formula  system  functional  remark  result
O/W(110) at a coverage of 3.5 atoms/nm²  recoil ejection of WO from the surface, 11.77 eV outward recoil normal to the surface applied to all of WO including shared ligands, one trajectory, 10 W-W and 2 O-W bonds to the surface, W 1.15 Å below the highest atom, A = 0.85 nm², T = 0 K, fragment tracked as kicked atoms plus retained ligands, lost pieces excluded  r2SCAN molecular dynamics  -  m$_{sph}$ of the departing fragment at t = 16.03 fs 0.00 Bohr magnetons; m$_{sph}$ of the departing fragment at t = 33.18 fs 0.00 Bohr magnetons; m$_{sph}$ of the departing fragment at t = 54.18 fs 2.08 Bohr magnetons; m$_{sph}$ of the departing fragment at t = 78.18 fs 3.40 Bohr magnetons; m$_{sph}$ of the departing fragment at t = 105.16 fs 3.34 Bohr magnetons; m$_{sph}$ of the departing fragment at t = 141.16 fs 3.82 Bohr magnetons
amorphous SiO$_2$ bearing OH, reconstructed and then loaded with 0.7 HF per square nanometre  recoil ejection of SiF(OH) from the surface, outward-normal kick to SiF(OH) (2× Si-O surface bonds, Si at −2.58 Å relative to the highest atom), 1.45 nm² cell area, 0 K, one trajectory, 15.68 eV recoil, fragment comprising the kicked atoms and ligands that remained bound to them, less any that dissociated  r2SCAN molecular dynamics  a learned potential made the glass  m$_{sph}$ of the departing fragment at t = 7.88 fs 0.00 Bohr magnetons; m$_{sph}$ of the departing fragment at t = 17.37 fs 0.00 Bohr magnetons; m$_{sph}$ of the departing fragment at t = 29.22 fs 0.00 Bohr magnetons; m$_{sph}$ of the departing fragment at t = 46.73 fs 0.00 Bohr magnetons; m$_{sph}$ of the departing fragment at t = 75.65 fs 0.00 Bohr magnetons; m$_{sph}$ of the departing fragment at t = 110.39 fs 0.00 Bohr magnetons
Br/Al(111) at a coverage of 10.9 atoms/nm²  recoil ejection of AlBr2 from the surface, outward-normal kick to AlBr$_2$ (2× Al-Br surface bonds, Al at −2.06 Å relative to the highest atom), 0.83 nm² cell area, 0 K, one trajectory, 1.834 eV recoil, fragment comprising the kicked atoms and ligands that remained bound to them, less any that dissociated  r2SCAN molecular dynamics  may be off, as the trajectory didn't conserve energy well  m$_{sph}$ of the departing fragment at t = 1441.51 fs 0.00 Bohr magnetons; m$_{sph}$ of the departing fragment at t = 1558.38 fs 0.00 Bohr magnetons
initially bare MgO(100), with O replaced by 2 Cl at 5.7 per nm²  recoil ejection of MgCl from the surface, kick along the outward normal to the group MgCl as a whole with ligands that it shared with its neighbours, which has 5 Mg-Cl and 1 Cl-Mg bonds to the surface and whose Mg lies 1.42 Å below the highest atom, 1.41 nm² cell at 0 K, one trajectory after a recoil of 7.92 eV, the departing fragment being the kicked atoms with any ligands that hung on them, less any that have broken away  r2SCAN molecular dynamics  -  m$_{sph}$ of the departing fragment at t = 88.63 fs 0.00 Bohr magnetons; m$_{sph}$ of the departing fragment at t = 113.99 fs 0.00 Bohr magnetons; m$_{sph}$ of the departing fragment at t = 140.81 fs 0.00 Bohr magnetons; m$_{sph}$ of the departing fragment at t = 170.06 fs 0.00 Bohr magnetons; m$_{sph}$ of the departing fragment at t = 208.69 fs 0.00 Bohr magnetons; m$_{sph}$ of the departing fragment at t = 258.55 fs 0.00 Bohr magnetons
monoclinic HfO$_2$($\bar{1}$11), initially bare, with O replaced by S at 0.8 per nm²  recoil ejection of Hf from the surface, kick along the outward normal to the Hf atom, which has 5 Hf-O and 1 Hf-S bonds to the surface and lies 1.13 Å below the highest atom, 1.31 nm² cell at 0 K, one trajectory after a recoil of 17.93 eV, the departing fragment being the kicked atoms with any ligands that hung on them, less any that have broken away  r2SCAN molecular dynamics  -  m$_{sph}$ of the departing fragment at t = 129.43 fs 0.00 Bohr magnetons; m$_{sph}$ of the departing fragment at t = 170.8 fs 0.00 Bohr magnetons; m$_{sph}$ of the departing fragment at t = 231.33 fs 0.00 Bohr magnetons; m$_{sph}$ of the departing fragment at t = 284.56 fs 0.00 Bohr magnetons
initially bare Si(100), with buckled dimers (p(2×2)), then modified (added Br: 13.5 per nm²)  recoil ejection of SiBr3 from the surface, kick along the outward normal to the group SiBr3 as a whole, which has 1 Si-Si bond to the surface and whose Si lies 2.04 Å below the highest atom, 1.18 nm² cell at 0 K, one trajectory after a recoil of 2.562 eV, the departing fragment being the kicked atoms with any ligands that hung on them, less any that have broken away  r2SCAN molecular dynamics  -  m$_{sph}$ of the departing fragment at t = 39.58 fs 0.00 Bohr magnetons; m$_{sph}$ of the departing fragment at t = 83.3 fs 0.00 Bohr magnetons; m$_{sph}$ of the departing fragment at t = 146.89 fs 0.00 Bohr magnetons; m$_{sph}$ of the departing fragment at t = 337.68 fs 0.10 Bohr magnetons; m$_{sph}$ of the departing fragment at t = 476.79 fs 0.09 Bohr magnetons; m$_{sph}$ of the departing fragment at t = 596.03 fs 0.11 Bohr magnetons
bare wurtzite ZnO(10$\bar{1}$0) after O → 2 F substitution at 4.5 nm⁻²  recoil ejection of ZnF from the surface, outward-normal kick to the whole ZnF group incl. shared ligands, 1 Zn-O, 4 Zn-F and 1 F-Zn bonds to the surface, Zn 0.88 Å below the highest atom, 1.34 nm² cell, 0 K, one trajectory, 7.219 eV recoil, departing fragment = kicked atoms plus ligands that stayed on them, minus any that broke away  r2SCAN molecular dynamics  may be off, as the trajectory didn't conserve energy well  m$_{sph}$ of the departing fragment at t = 14.16 fs 0.00 Bohr magnetons; m$_{sph}$ of the departing fragment at t = 27.95 fs 0.00 Bohr magnetons; m$_{sph}$ of the departing fragment at t = 42.36 fs 0.00 Bohr magnetons; m$_{sph}$ of the departing fragment at t = 58.47 fs 0.00 Bohr magnetons; m$_{sph}$ of the departing fragment at t = 79.42 fs 0.00 Bohr magnetons; m$_{sph}$ of the departing fragment at t = 100.42 fs 0.00 Bohr magnetons
bare p(2×2) buckled-dimer (100) surface of germanium modified by adding 1.6 oxygen atoms per square nanometer  recoil ejection of Ge from the surface, kick along the outward normal to the Ge atom, which has 3 Ge-Ge and 2 Ge-O bonds to the surface and lies 0.82 Å below the highest atom, 1.28 nm² cell at 0 K, one trajectory after a recoil of 5.984 eV, the departing fragment being the kicked atoms with any ligands that hung on them, less any that have broken away  r2SCAN molecular dynamics  -  m$_{sph}$ of the departing fragment at t = 146.99 fs 0.00 Bohr magnetons; m$_{sph}$ of the departing fragment at t = 197.99 fs 0.00 Bohr magnetons; m$_{sph}$ of the departing fragment at t = 257.98 fs 0.00 Bohr magnetons
monolayer of MoS2, then modified (S replaced by 2 O: 8.6 per nm²)  recoil ejection of MoO from the surface, kick along the outward normal to the group MoO as a whole with ligands that it shared with its neighbours, which has 3 Mo-S, 3 Mo-O and 1 O-Mo bonds to the surface and whose Mo lies 3.35 Å below the highest atom, 1.40 nm² cell at 0 K, one trajectory after a recoil of 11.96 eV, the departing fragment being the kicked atoms with any ligands that hung on them, less any that have broken away  r2SCAN molecular dynamics  -  m$_{sph}$ of the departing fragment at t = 125.77 fs 1.54 Bohr magnetons; m$_{sph}$ of the departing fragment at t = 167.59 fs 1.36 Bohr magnetons; m$_{sph}$ of the departing fragment at t = 221.59 fs 1.44 Bohr magnetons
rearranged form of amorphous Al2O3 with OH  recoil ejection of Al(OH) from the surface, kick along the outward normal to the group Al(OH) as a whole, which has 3 Al-O bonds to the surface and whose Al lies 1.63 Å below the highest atom, 1.11 nm² cell at 0 K, one trajectory after a recoil of 17.14 eV, the departing fragment being the kicked atoms with any ligands that hung on them, less any that have broken away  r2SCAN molecular dynamics  a learned potential made the glass  m$_{sph}$ of the departing fragment at t = 6.26 fs 0.00 Bohr magnetons; m$_{sph}$ of the departing fragment at t = 12.77 fs 0.00 Bohr magnetons; m$_{sph}$ of the departing fragment at t = 19.71 fs 0.00 Bohr magnetons; m$_{sph}$ of the departing fragment at t = 28.73 fs 0.00 Bohr magnetons; m$_{sph}$ of the departing fragment at t = 40.56 fs 0.00 Bohr magnetons; m$_{sph}$ of the departing fragment at t = 58.51 fs 0.00 Bohr magnetons